Calculated properties

high-pressure clinoenstatite (MgSiO3) [C2/c], H substituting for O (4-fold site), 1 in 24
functional: DD-r²SCANH
remark: doubtful
theoretical largest Eg near the Fermi energy: 4.425 eV
experiment: undoped MgSiO3 (enstatite, Pbca): band gap = 8.8 eV (300 K, normal-incidence specular reflectance)

Ta8Rh [No. 139], (100) facet, slab thickness = 9.7 Å
functional: HSE
theoretical bandgap: 0.00 eV

BaRh2In5 [No. 71], (010) facet, slab thickness = 15.6 Å
functional: GGA-PBEsol
specific surface energy: 0.94 J/m2

MnFe4PtNi4 [No. 99], (110) facet, slab thickness = 5.4 Å
functional: HSE
net magnetization: 2.07 Bohr magnetons per atom